compound	system	theory	E[S = 1] − E[S = 2] [kJ/mol]	E[S = 0] − E[S = 2] [kJ/mol]
gaseous Fe(C13H15N2)2 (C13H15N2 has SMILES CC(C)(C)[N-]c1cccc2cccnc12)	from the crystal with space group C2/c, 4 formula units per primitive cell	r2SCAN on an unrelaxed geometry taken from a crystal	81	163